Relaxed structures from a DFT study of a Si vacancy near the interface of SiO2 on relaxed Si0.25Ge0.75(001)

They can include metastable forms and reference structures, such as a clean host or a free molecule. Learned potentials proposed many of the starting structures, and made any amorphous part.

A periodic cell (Ge70H4O72Si65, charge -3, net moment 1 μB), relaxed in r2SCAN:
211
Lattice="11.2212 0 0 0 11.2212 0 0.0683 0.5976 30.4881" pbc="T T T"
O 10.549 5.55 0.081
O 11.133 0.322 0.332
O 5.368 9.293 0.447
O 3.561 11.125 0.43
Ge 6.669 1.182 0.516
Ge 1.666 7.422 0.515
Si 4.796 4.821 0.728
Si 6.677 6.385 0.737
Si 0.965 1.484 0.828
Si 10.081 10.382 0.841
Si 9.624 4.485 0.905
Si 5.875 8.375 1.728
Si 2.757 0.371 1.831
Ge 2.906 5.808 1.893
Ge 8.339 0.189 2.049
Ge 5.658 2.94 1.952
Ge 0.088 8.651 1.984
Ge 11.042 3.035 2.119
Ge 8.303 5.747 2.333
Ge 4.159 1.599 3.346
Ge 4.3 7.269 3.3
Ge 7.032 9.821 3.337
Ge 1.578 10.032 3.336
Ge 1.44 4.409 3.353
Ge 9.85 7.271 3.445
Ge 9.704 1.596 3.545
Ge 7.003 4.194 3.616
Ge 5.586 0.096 4.716
Ge 0.033 0.136 4.784
Si 2.808 3.006 4.776
Ge 0.016 5.784 4.807
Ge 5.559 5.752 4.826
Si 2.908 8.623 4.769
Si 8.463 8.615 4.849
Si 8.427 2.939 5.02
Ge 6.983 1.489 6.234
Ge 1.418 1.607 6.176
Si 4.155 4.359 6.192
Si 9.85 4.384 6.24
Ge 1.461 7.228 6.153
Ge 7.062 7.166 6.183
Si 4.223 9.978 6.18
Si 9.836 9.986 6.205
Ge 2.848 0.172 7.58
Ge 8.496 0.177 7.645
Ge 11.183 2.946 7.633
Ge 5.606 3.009 7.593
Ge 8.4 5.707 7.637
Ge 2.8 5.763 7.598
Ge 5.638 8.61 7.574
Ge 11.222 8.585 7.598
Ge 4.242 1.573 9.039
Ge 1.391 4.357 9.031
Ge 9.816 7.146 9.031
Ge 4.231 7.187 8.991
Ge 1.425 9.997 9.015
Ge 7.043 9.996 9.03
Ge 7.221 4.106 9.135
Ge 9.618 1.789 9.18
Ge 5.664 5.687 10.348
Ge 11.172 0.221 10.406
Si 2.843 2.994 10.393
Si 2.853 8.595 10.417
Si 8.431 8.589 10.387
Ge 5.747 0.27 10.507
Ge 11.11 5.634 10.489
Ge 7.452 1.949 11.493
Si 9.597 4.053 11.612
Ge 1.418 7.123 11.717
Si 4.272 9.994 11.716
Si 9.793 9.977 11.746
Ge 1.446 1.623 11.801
Si 4.228 4.358 11.765
Ge 7.043 7.151 11.761
Ge 5.743 3.012 13.062
Ge 8.477 5.656 13.077
Ge 11.183 8.541 13.065
Ge 2.919 11.389 13.128
Ge 8.428 11.445 13.088
Ge 11.195 3.059 13.165
Ge 2.822 5.715 13.182
Ge 5.6 8.58 13.16
Ge 1.395 9.96 14.391
Ge 4.377 1.635 14.523
Ge 9.821 7.078 14.515
Ge 7.117 9.944 14.528
Ge 9.853 1.584 14.583
Ge 6.99 4.465 14.631
Ge 4.146 7.191 14.602
Ge 1.445 4.323 14.697
Si 8.428 3.013 15.933
Si 8.514 8.535 15.907
Si 2.669 8.595 15.893
Ge 0.089 11.356 15.935
Si 2.904 2.874 16.02
Ge 5.768 11.369 15.956
Ge 11.252 5.825 16.099
Ge 5.578 5.929 16.118
Ge 3.782 10.374 17.001
Si 2.054 0.862 17.099
Si 10.324 9.511 17.085
Si 0.842 7.831 17.233
Si 7.227 1.552 17.3
Ge 9.892 4.216 17.436
Si 4.282 4.302 17.355
Si 7.066 7.399 17.404
H 10.899 3.19 17.985
O 8.416 0.913 18.295
O 7.73 6.315 18.428
Si 5.571 2.676 18.503
O 3.327 5.061 18.525
O 6.496 8.566 18.459
H 3.969 10.02 18.478
O 9.908 9.937 18.646
O 1.88 0.81 18.781
O 1.042 7.7 18.903
O 4.394 1.619 18.983
Si 8.891 5.502 19.194
Si 9.022 11.083 19.352
Si 2.955 1.583 19.701
O 0.91 5.208 19.68
Si 2.402 4.613 19.767
O 9.957 6.598 19.785
O 2.299 3.033 19.909
O 6.232 3.173 19.915
Si 6.673 9.169 19.94
Si 0.337 6.699 19.951
O 7.737 10.377 20.065
O 9.984 0.617 20.459
O 8.175 4.832 20.515
O 5.237 9.707 20.515
Si 6.73 4.267 20.961
O 5.603 5.431 21.046
O 7.154 8.011 21
O 3.218 0.972 21.171
O 2.994 5.128 21.18
O 3.987 7.515 21.278
O 0.676 7.159 21.472
Si 4.241 5.976 21.699
Si 4.441 8.995 21.737
Si 10.577 11.468 21.921
O 3.145 9.82 22.223
O 10.074 9.954 22.165
O 0.966 11.453 22.185
O 6.861 3.512 22.383
Si 2.577 11.341 22.362
Si 6.949 7.989 22.601
O 5.552 8.777 22.933
O 9.931 1.243 23.022
Si 0.518 6.903 23.047
O 6.915 6.475 23.158
O 4.246 5.831 23.318
O 11.036 5.486 23.383
O 8.163 8.673 23.378
Si 9.682 9.143 23.489
O 10.768 7.995 23.72
O 3.107 0.654 23.803
O 1.943 6.995 23.794
Si 6.583 3.06 23.895
O 5.203 2.242 24.058
O 7.729 2.007 24.332
Si 9.341 1.957 24.34
O 9.861 3.463 24.364
Si 3.222 6.303 24.48
Si 10.151 5.004 24.648
Si 7.186 5.928 24.66
O 6.589 4.421 24.8
O 8.788 5.853 24.841
O 9.683 10.074 24.775
Si 4.091 1.388 24.863
O 2.802 5.012 25.342
O 3.936 7.391 25.436
O 9.811 1.221 25.706
O 3.196 2.443 25.688
O 6.531 6.994 25.704
O 4.774 11.589 25.939
O 10.989 5.155 26.012
Si 10.235 10.911 26
O 0.629 10.792 26.104
Si 3.225 3.881 26.407
Si 5.193 7.597 26.436
O 5.227 9.167 26.854
O 4.665 4.199 27.057
Si 4.521 10.596 27.218
O 9.594 10.297 27.351
O 2.911 10.443 27.351
Si 1.431 11.04 27.499
O 2.195 3.851 27.623
Si 10.738 5.094 27.605
O 1.335 1.394 27.796
O 5.003 6.716 27.778
O 9.23 5.591 27.936
O 10.95 3.566 28.148
Si 5.245 5.167 28.217
O 6.811 4.775 28.305
O 0.591 6.108 28.276
Si 1.185 2.877 28.404
O 5.043 11.174 28.648
Si 10.308 9.757 28.706
O 0.646 10.239 28.661
O 10.353 8.159 28.858
Si 8.073 5.442 29.065
Si 0.187 7.087 29.522
O 4.525 4.963 29.642
H 7.398 2.305 29.729
O 7.528 6.839 29.722
O 9.497 10.4 29.931
O 1.57 2.84 29.956
O 8.662 4.474 30.235
Si 5.098 11.347 30.304
H 2.724 9.031 30.42

A periodic cell (Ge70H4O72Si65, charge -2), relaxed in r2SCAN:
211
Lattice="11.2212 0 0 0 11.2212 0 0.0683 0.5976 30.4881" pbc="T T T"
O 10.56 5.559 0.09
O 11.127 0.333 0.333
O 3.562 11.128 0.432
Ge 6.669 1.182 0.513
Ge 1.668 7.43 0.501
O 5.367 9.299 0.453
Si 4.797 4.824 0.72
Si 6.679 6.388 0.731
Si 0.963 1.494 0.819
Si 10.08 10.388 0.831
Si 9.627 4.497 0.901
Si 5.876 8.377 1.723
Si 2.754 0.38 1.823
Ge 5.662 2.944 1.945
Ge 2.908 5.817 1.88
Ge 8.339 0.19 2.046
Ge 0.092 8.661 1.971
Ge 11.041 3.042 2.114
Ge 8.307 5.762 2.331
Ge 4.159 1.606 3.336
Ge 1.444 4.419 3.335
Ge 4.295 7.273 3.295
Ge 7.035 9.819 3.332
Ge 1.577 10.038 3.33
Ge 9.854 7.293 3.436
Ge 9.702 1.603 3.536
Ge 7.008 4.202 3.606
Ge 5.576 11.307 4.695
Ge 0.029 0.141 4.777
Si 2.807 3.013 4.762
Ge 0.029 5.805 4.782
Ge 5.562 5.758 4.815
Si 2.908 8.629 4.764
Si 8.466 8.627 4.857
Si 8.429 2.946 5.011
Ge 1.463 7.239 6.149
Ge 6.975 1.477 6.197
Ge 1.426 1.602 6.162
Si 4.15 4.372 6.174
Si 9.869 4.403 6.201
Ge 7.06 7.166 6.182
Si 4.225 9.976 6.176
Si 9.839 10.006 6.216
Ge 5.572 2.968 7.55
Ge 2.845 0.169 7.577
Ge 11.221 2.996 7.598
Ge 8.436 5.712 7.621
Ge 2.81 5.774 7.592
Ge 5.648 8.615 7.577
Ge 11.218 8.591 7.6
Ge 8.473 0.204 7.653
Ge 4.234 1.562 9.042
Ge 7.212 4.066 9.021
Ge 1.413 4.375 9.034
Ge 9.827 7.147 9.042
Ge 4.255 7.173 8.986
Ge 1.407 10.014 9.012
Ge 7.045 10.002 9.04
Ge 9.629 1.879 9.114
Ge 11.139 0.271 10.431
Si 2.846 2.993 10.394
Ge 5.704 5.645 10.371
Si 2.854 8.592 10.426
Si 8.435 8.589 10.388
Ge 5.734 0.259 10.512
Ge 11.13 5.641 10.494
Ge 7.387 1.923 11.549
Si 9.656 4.03 11.62
Ge 1.424 7.128 11.726
Si 4.273 9.983 11.725
Si 9.779 9.989 11.749
Ge 1.455 1.629 11.816
Si 4.232 4.342 11.776
Ge 7.065 7.139 11.764
Ge 5.718 2.998 13.105
Ge 8.484 5.629 13.074
Ge 11.181 8.547 13.068
Ge 2.919 11.375 13.138
Ge 8.42 11.441 13.113
Ge 11.22 3.056 13.2
Ge 2.828 5.716 13.189
Ge 5.604 8.564 13.164
Ge 1.393 9.955 14.401
Ge 9.827 7.063 14.51
Ge 7.112 9.931 14.543
Ge 4.362 1.615 14.551
Ge 9.854 1.585 14.598
Ge 6.995 4.456 14.642
Ge 4.151 7.185 14.612
Ge 1.46 4.326 14.72
Si 8.43 3.01 15.949
Si 8.517 8.517 15.905
Si 2.669 8.589 15.899
Ge 0.087 11.347 15.943
Si 2.901 2.865 16.041
Ge 5.764 11.353 15.975
Ge 11.253 5.821 16.108
Ge 5.581 5.919 16.124
Ge 3.776 10.364 17.017
Si 2.049 0.855 17.117
Si 10.32 9.501 17.089
Si 0.841 7.828 17.24
Si 7.226 1.544 17.311
Ge 9.896 4.211 17.45
Si 4.285 4.294 17.368
Si 7.068 7.39 17.411
H 10.911 3.182 17.978
O 8.424 0.903 18.287
O 7.732 6.297 18.42
Si 5.571 2.666 18.519
O 3.328 5.064 18.523
O 6.499 8.558 18.456
H 3.961 10.001 18.49
O 9.9 9.926 18.643
O 1.876 0.799 18.792
O 1.041 7.701 18.903
O 4.389 1.611 18.984
Si 8.892 5.499 19.205
Si 9.022 11.076 19.356
Si 2.95 1.581 19.711
O 0.911 5.212 19.671
Si 2.401 4.614 19.766
O 9.957 6.6 19.782
O 2.294 3.033 19.891
O 6.239 3.165 19.922
Si 6.67 9.164 19.942
Si 0.338 6.701 19.956
O 7.73 10.375 20.057
O 9.986 0.61 20.455
O 8.175 4.828 20.519
O 5.231 9.7 20.508
Si 6.728 4.264 20.971
O 5.6 5.427 21.041
O 7.154 8.006 20.998
O 3.214 0.982 21.182
O 2.994 5.121 21.179
O 3.983 7.511 21.27
O 0.678 7.159 21.473
Si 4.24 5.974 21.699
Si 4.436 8.991 21.733
Si 10.574 11.465 21.923
O 3.142 9.821 22.215
O 10.07 9.951 22.162
O 0.963 11.452 22.185
O 6.859 3.511 22.389
Si 2.573 11.34 22.368
Si 6.947 7.987 22.602
O 5.547 8.774 22.926
O 9.921 1.241 23.017
Si 0.517 6.904 23.05
O 6.913 6.473 23.157
O 4.245 5.833 23.316
O 11.035 5.486 23.38
O 8.158 8.676 23.378
Si 9.678 9.143 23.488
O 10.764 7.994 23.72
O 3.103 0.648 23.81
O 1.942 6.997 23.795
Si 6.579 3.059 23.903
O 5.197 2.243 24.061
O 7.725 2.006 24.339
Si 9.337 1.957 24.338
O 9.857 3.463 24.356
Si 3.222 6.305 24.48
Si 10.149 5.003 24.643
Si 7.185 5.927 24.66
O 6.586 4.421 24.805
O 8.787 5.853 24.84
O 9.683 10.074 24.774
Si 4.088 1.386 24.866
O 2.803 5.011 25.338
O 3.935 7.39 25.438
O 9.815 1.224 25.704
O 3.191 2.439 25.693
O 6.531 6.995 25.705
O 4.773 11.589 25.942
O 10.988 5.152 26.009
Si 10.235 10.914 25.996
O 0.628 10.792 26.107
Si 3.223 3.88 26.404
Si 5.193 7.597 26.436
O 5.226 9.166 26.86
O 4.663 4.196 27.058
Si 4.519 10.595 27.216
O 9.591 10.302 27.349
O 2.91 10.445 27.36
Si 1.43 11.042 27.501
O 2.191 3.856 27.62
Si 10.737 5.094 27.599
O 1.332 1.395 27.804
O 5.004 6.716 27.78
O 9.23 5.595 27.937
O 10.947 3.57 28.153
Si 5.243 5.167 28.213
O 6.808 4.773 28.314
O 0.587 6.112 28.273
Si 1.183 2.881 28.399
O 5.043 11.175 28.65
Si 10.303 9.762 28.701
O 0.642 10.241 28.665
O 10.346 8.164 28.863
Si 8.072 5.446 29.061
Si 0.184 7.092 29.513
O 4.523 4.964 29.641
H 7.41 2.312 29.738
O 7.529 6.845 29.721
O 9.492 10.404 29.93
O 1.57 2.85 29.955
O 8.662 4.485 30.24
Si 5.096 11.349 30.298
H 2.73 9.043 30.423

A periodic cell (Ge70H4O72Si65, charge -2), relaxed in r2SCAN:
211
Lattice="11.2212 0 0 0 11.2212 0 0.0683 0.5976 30.4881" pbc="T T T"
O 10.472 5.591 0.092
O 11.051 0.334 0.327
O 3.49 11.133 0.415
Ge 6.596 1.185 0.527
Ge 1.6 7.433 0.506
O 5.296 9.306 0.463
Si 4.725 4.825 0.7
Si 6.612 6.386 0.705
Si 0.89 1.494 0.806
Si 10.009 10.383 0.825
Si 9.561 4.498 0.891
Si 5.809 8.37 1.72
Si 2.677 0.38 1.806
Ge 5.574 2.953 1.935
Ge 2.833 5.807 1.871
Ge 8.261 0.177 2.043
Ge 0.012 8.654 1.968
Ge 10.965 3.04 2.101
Ge 8.223 5.747 2.312
Ge 4.069 1.618 3.319
Ge 1.35 4.422 3.331
Ge 4.222 7.27 3.276
Ge 6.958 9.807 3.345
Ge 1.493 10.048 3.309
Ge 9.763 7.274 3.42
Ge 9.603 1.613 3.516
Ge 6.908 4.215 3.594
Ge 5.501 0.117 4.679
Ge 11.141 0.14 4.734
Si 2.699 3.009 4.745
Si 2.823 8.626 4.722
Ge 5.48 5.775 4.811
Ge 11.144 5.798 4.789
Si 8.386 8.585 4.858
Si 8.324 2.963 4.989
Ge 1.273 1.622 6.119
Si 4.049 4.387 6.135
Ge 1.377 7.246 6.12
Si 4.134 9.988 6.113
Ge 6.922 1.481 6.205
Si 9.757 4.382 6.218
Ge 6.977 7.146 6.238
Si 9.753 9.979 6.173
Ge 5.423 2.953 7.487
Ge 5.573 8.7 7.545
Ge 2.656 11.339 7.452
Ge 8.497 0.229 7.611
Ge 11.049 2.936 7.604
Ge 2.72 5.801 7.557
Ge 11.14 8.599 7.577
Ge 8.375 5.687 7.711
Ge 3.968 1.554 8.862
Ge 1.238 4.419 8.927
Ge 4.085 7.345 8.906
Ge 1.276 10.048 9.03
Ge 6.998 10.105 8.994
Ge 6.791 4.25 9.071
Ge 9.74 7.23 9.077
Ge 9.443 1.911 9.21
Si 2.658 3.033 10.233
Ge 5.539 0.384 10.334
Ge 5.476 5.918 10.287
Ge 11.054 0.336 10.377
Si 2.782 8.697 10.394
Si 8.341 8.696 10.425
Ge 11.113 5.737 10.477
Ge 6.164 2.746 11.104
Si 4.2 4.282 11.467
Si 9.695 4.136 11.631
Ge 1.446 7.163 11.727
Si 4.267 10.05 11.702
Ge 1.423 1.651 11.774
Ge 7.016 7.174 11.767
Si 9.682 10.137 11.778
Ge 2.922 5.626 13.129
Ge 8.529 5.68 13.062
Ge 11.156 8.616 13.074
Ge 2.95 11.441 13.106
Ge 0.03 3.1 13.189
Ge 5.629 8.626 13.164
Ge 8.401 0.335 13.424
Ge 6.673 2.299 13.392
Ge 1.469 9.967 14.381
Ge 4.581 1.52 14.505
Ge 9.889 7.062 14.537
Ge 4.226 7.136 14.561
Ge 10.014 1.641 14.723
Ge 1.563 4.292 14.71
Ge 7.248 4.378 14.704
Ge 7.152 9.865 14.661
Si 2.741 8.55 15.857
Si 3.097 2.831 15.961
Si 8.607 8.483 15.966
Ge 0.218 11.339 15.969
Si 8.635 3.042 16.111
Ge 0.135 5.798 16.123
Ge 5.68 5.855 16.067
Ge 5.823 11.272 16.089
Si 2.192 0.83 17.098
Si 10.413 9.508 17.102
Ge 3.832 10.282 17.062
Si 0.921 7.829 17.232
Si 7.307 1.537 17.335
Si 4.376 4.285 17.354
Si 7.154 7.323 17.424
Ge 10.083 4.211 17.596
H 11.12 3.217 18.139
O 8.488 0.877 18.313
O 7.805 6.215 18.428
Si 5.667 2.69 18.541
O 3.358 5.063 18.453
O 6.548 8.471 18.471
H 3.937 9.89 18.535
O 10.016 9.929 18.662
O 1.986 0.83 18.767
O 1.125 7.743 18.901
O 4.482 1.661 19.054
Si 8.991 5.516 19.274
Si 9.096 11.05 19.369
Si 3.015 1.626 19.719
Si 2.451 4.646 19.725
O 0.969 5.271 19.675
O 10.019 6.679 19.795
O 2.323 3.067 19.854
O 6.398 3.208 19.904
Si 6.73 9.118 19.939
Si 0.405 6.763 19.963
O 7.81 10.311 20.038
O 10.033 0.611 20.468
O 5.299 9.689 20.489
O 8.273 4.885 20.61
Si 6.814 4.293 20.998
O 5.664 5.434 21.039
O 7.195 7.976 21.018
O 3.07 5.139 21.127
O 3.229 1.038 21.2
O 4.053 7.519 21.302
O 0.73 7.218 21.484
Si 4.301 5.973 21.699
Si 4.498 9.011 21.729
Si 10.612 11.471 21.939
O 3.198 9.846 22.177
O 10.085 9.964 22.174
O 0.999 11.438 22.196
O 6.882 3.523 22.412
Si 2.611 11.353 22.365
Si 6.979 7.987 22.621
O 5.606 8.825 22.93
O 9.967 1.261 23.021
Si 0.562 6.949 23.059
O 6.881 6.484 23.193
O 4.261 5.785 23.31
O 11.061 5.537 23.377
O 8.216 8.627 23.391
Si 9.712 9.158 23.506
O 3.142 0.639 23.811
O 1.994 7.018 23.784
O 10.838 8.051 23.754
Si 6.607 3.068 23.927
O 5.229 2.248 24.094
O 7.762 2.017 24.346
Si 9.375 1.984 24.335
O 9.883 3.495 24.326
Si 3.252 6.294 24.47
Si 10.169 5.034 24.629
Si 7.2 5.938 24.687
O 6.617 4.426 24.835
O 8.806 5.88 24.819
O 9.663 10.116 24.77
Si 4.102 1.392 24.877
O 2.787 5.019 25.334
O 3.984 7.377 25.413
O 9.862 1.262 25.703
O 3.175 2.442 25.673
O 6.566 6.998 25.752
O 10.985 5.174 26.007
Si 10.236 10.939 25.996
O 4.765 11.594 25.964
O 0.625 10.774 26.108
Si 3.195 3.878 26.394
Si 5.207 7.597 26.449
O 5.22 9.166 26.87
O 4.634 4.193 27.045
Si 4.504 10.59 27.229
O 9.573 10.337 27.342
O 2.895 10.428 27.369
Si 1.417 11.03 27.506
O 2.159 3.848 27.606
Si 10.703 5.088 27.592
O 1.321 1.386 27.796
O 4.979 6.713 27.783
O 9.19 5.585 27.917
O 10.908 3.554 28.116
Si 5.206 5.159 28.206
O 6.768 4.759 28.305
O 0.545 6.09 28.299
Si 1.145 2.874 28.382
Si 10.272 9.77 28.691
O 0.614 10.245 28.672
O 5.016 11.178 28.66
O 10.312 8.168 28.824
Si 8.031 5.44 29.044
Si 0.126 7.095 29.513
O 4.467 4.951 29.623
O 7.479 6.837 29.703
H 7.344 2.313 29.755
O 1.503 2.852 29.944
O 9.442 10.392 29.917
O 8.62 4.474 30.218
Si 5.035 11.356 30.307
H 2.664 9.048 30.436

A periodic cell (Ge70H4O72Si65, charge -1, net moment 1 μB), relaxed in r2SCAN:
211
Lattice="11.2212 0 0 0 11.2212 0 0.0683 0.5976 30.4881" pbc="T T T"
O 10.579 5.559 0.099
O 11.136 0.334 0.336
O 3.572 11.133 0.432
Ge 6.678 1.185 0.504
Ge 1.677 7.431 0.487
O 5.372 9.303 0.455
Si 4.804 4.826 0.712
Si 6.688 6.388 0.724
Si 0.971 1.496 0.814
Si 10.086 10.388 0.823
Si 9.638 4.497 0.896
Si 5.885 8.378 1.717
Si 2.762 0.382 1.817
Ge 5.67 2.946 1.935
Ge 2.916 5.821 1.87
Ge 8.348 0.196 2.035
Ge 0.103 8.66 1.959
Ge 11.054 3.043 2.115
Ge 8.315 5.76 2.324
Ge 4.169 1.609 3.328
Ge 1.463 4.419 3.33
Ge 4.301 7.273 3.288
Ge 7.046 9.827 3.32
Ge 1.585 10.035 3.32
Ge 9.865 7.29 3.42
Ge 9.712 1.604 3.528
Ge 7.015 4.203 3.597
Ge 5.579 11.306 4.683
Ge 0.043 0.143 4.763
Si 2.828 3.015 4.762
Ge 0.042 5.805 4.768
Ge 5.569 5.76 4.805
Si 2.916 8.629 4.757
Si 8.478 8.629 4.833
Si 8.436 2.947 5.001
Ge 1.475 7.233 6.138
Ge 6.981 1.477 6.179
Ge 1.441 1.602 6.151
Si 4.175 4.373 6.181
Si 9.879 4.406 6.183
Ge 7.062 7.184 6.156
Si 4.229 9.979 6.168
Si 9.859 9.994 6.19
Ge 2.858 0.173 7.573
Ge 8.461 0.16 7.608
Ge 5.604 2.963 7.562
Ge 11.219 2.986 7.58
Ge 8.456 5.747 7.58
Ge 2.814 5.768 7.587
Ge 0.017 8.594 7.587
Ge 5.644 8.612 7.567
Ge 4.243 1.574 9.043
Ge 9.633 1.799 9.037
Ge 7.237 4.148 8.992
Ge 1.416 4.356 9.019
Ge 4.253 7.171 8.978
Ge 9.825 7.171 9.022
Ge 1.418 10.015 9.005
Ge 7.047 9.99 9.032
Ge 11.132 0.259 10.417
Si 2.847 2.994 10.397
Ge 5.703 5.65 10.371
Ge 11.155 5.675 10.447
Si 2.864 8.597 10.421
Si 8.435 8.591 10.392
Ge 5.752 0.267 10.493
Ge 7.397 1.893 11.61
Ge 1.435 7.136 11.742
Si 4.283 9.999 11.731
Ge 1.452 1.616 11.796
Si 9.729 4.204 11.773
Si 4.238 4.338 11.775
Ge 7.038 7.163 11.762
Si 9.776 9.987 11.755
Ge 5.71 2.992 13.117
Ge 8.412 5.686 13.14
Ge 11.179 8.55 13.07
Ge 2.913 11.38 13.139
Ge 8.411 11.408 13.146
Ge 11.223 2.994 13.227
Ge 2.832 5.707 13.19
Ge 5.59 8.572 13.177
Ge 1.395 9.955 14.405
Ge 9.838 7.076 14.531
Ge 4.354 1.61 14.561
Ge 9.829 1.562 14.626
Ge 4.14 7.185 14.619
Ge 7.098 9.914 14.57
Ge 1.453 4.33 14.721
Ge 6.965 4.442 14.675
Si 8.509 8.507 15.923
Si 2.664 8.589 15.905
Si 2.886 2.857 16.042
Si 8.424 3.01 15.968
Ge 0.086 11.336 15.95
Ge 5.755 11.35 15.987
Ge 11.245 5.81 16.12
Ge 5.56 5.919 16.138
Ge 3.77 10.361 17.028
Si 2.042 0.848 17.126
Si 10.313 9.495 17.1
Si 0.838 7.824 17.245
Si 7.215 1.542 17.323
Si 4.262 4.294 17.374
Si 7.059 7.38 17.425
Ge 9.893 4.204 17.471
H 10.913 3.171 17.976
O 8.418 0.899 18.285
O 7.721 6.274 18.415
Si 5.556 2.667 18.526
O 3.302 5.067 18.516
O 6.497 8.552 18.459
H 3.957 9.994 18.498
O 9.89 9.926 18.645
O 1.869 0.794 18.795
O 1.038 7.695 18.901
O 4.376 1.613 18.988
Si 8.885 5.499 19.221
Si 9.013 11.077 19.365
Si 2.937 1.582 19.721
O 0.895 5.212 19.674
Si 2.385 4.614 19.77
O 9.948 6.611 19.771
O 2.276 3.033 19.875
O 6.237 3.181 19.911
Si 6.662 9.161 19.949
Si 0.329 6.703 19.963
O 7.717 10.377 20.052
O 9.979 0.61 20.456
O 8.172 4.83 20.531
O 5.221 9.694 20.503
Si 6.719 4.27 20.978
O 5.593 5.432 21.037
O 7.153 8.006 21
O 3.201 0.989 21.189
O 2.99 5.115 21.176
O 3.968 7.509 21.267
O 0.67 7.163 21.475
Si 4.231 5.975 21.7
Si 4.425 8.987 21.733
Si 10.566 11.461 21.928
O 3.134 9.822 22.21
O 10.06 9.946 22.157
O 0.954 11.448 22.185
O 6.842 3.505 22.388
Si 2.564 11.339 22.375
Si 6.942 7.986 22.606
O 5.539 8.768 22.923
O 9.911 1.236 23.018
Si 0.514 6.904 23.055
O 6.913 6.47 23.155
O 4.24 5.833 23.315
O 11.034 5.483 23.376
O 8.149 8.68 23.382
Si 9.672 9.142 23.489
O 10.756 7.992 23.719
O 3.097 0.643 23.814
O 1.941 6.998 23.794
Si 6.571 3.057 23.906
O 5.19 2.241 24.062
O 7.72 2.007 24.339
Si 9.332 1.956 24.341
O 9.859 3.459 24.353
Si 3.22 6.306 24.482
Si 10.149 4.998 24.64
Si 7.185 5.925 24.66
O 6.581 4.421 24.803
O 8.787 5.847 24.838
O 9.689 10.077 24.77
Si 4.082 1.385 24.868
O 2.804 5.013 25.341
O 3.936 7.392 25.437
O 9.809 1.224 25.707
O 3.185 2.438 25.695
O 6.533 6.995 25.703
O 4.768 11.587 25.943
O 10.99 5.149 26.004
Si 10.235 10.915 25.996
O 0.629 10.798 26.112
Si 3.224 3.879 26.403
Si 5.195 7.597 26.434
O 5.228 9.164 26.862
O 4.666 4.191 27.058
Si 4.519 10.592 27.215
O 9.59 10.296 27.346
O 2.911 10.441 27.371
Si 1.432 11.04 27.505
O 2.195 3.859 27.623
Si 10.741 5.091 27.593
O 1.339 1.392 27.819
O 5.009 6.714 27.778
O 9.236 5.595 27.936
O 10.951 3.57 28.155
Si 5.246 5.164 28.207
O 6.811 4.769 28.319
O 0.59 6.111 28.27
Si 1.187 2.883 28.399
O 5.049 11.175 28.648
Si 10.303 9.759 28.697
O 0.642 10.236 28.668
O 10.343 8.162 28.874
Si 8.078 5.444 29.056
Si 0.187 7.09 29.507
O 4.527 4.965 29.64
H 7.421 2.324 29.736
O 7.539 6.844 29.721
O 9.493 10.405 29.928
O 1.574 2.859 29.958
O 8.672 4.487 30.24
Si 5.103 11.35 30.29
H 2.744 9.047 30.427
